Crystal, Theory, Longest C-C distance [Å]
gaseous cyclo[CH(SiI3)CHCHCHCH], PBE0-D3(BJ), 1.48